[RPBE at r2SCAN's lattice] zircon-type HfSiO4, substitutional Al impurity at the Si site (Al_{Si}), charge -1, D2d symmetry: ⟨d(Al–O)⟩ over 4 O neighbors of the defect Al = 1.726 angstrom